DFT results

Within HSE, an oxygen–indium divacancy (Va_O–Va_In) in indium gallium zinc oxide (InGaZnO4) (space group No. 10) (Ga and Zn ordered in rows, charge 0, spin 1/2, on the In site with 6 O at a mean 2.19 Å and the O site with 3 In and 1 Zn at a mean 2.12 Å, about Cs symmetry, nucleus: In with 6 O at 2.09 to 2.26 Å, 2.22 Å from the atom with the most spin, mean of 2 alike) (remark: the isotropic part lacks core polarization) is found to have an A(¹¹⁵In) principal value (smallest in magnitude) of -76.9 MHz, a principal ¹¹⁵In hyperfine coupling constant of intermediate magnitude of -77.9 MHz and a largest-magnitude principal value of the ¹¹⁵In hyperfine tensor of -83.9 MHz.
Within HSE, Sc on In's site in bixbyite In2O3 (space group Ia-3) (charge +1, spin 1/2, on the In site with 6 O at a mean 2.19 Å, about C1 symmetry, nucleus: In with 6 O at 2.13 to 2.30 Å, 4.87 Å from the atom with the most spin) (remark: the isotropic part lacks core polarization) is found to have an A(¹¹⁵In) principal value (smallest in magnitude) of -50.6 MHz, a principal ¹¹⁵In hyperfine coupling constant of intermediate magnitude of -53.8 MHz and a largest-magnitude principal value of the ¹¹⁵In hyperfine tensor of -54.0 MHz.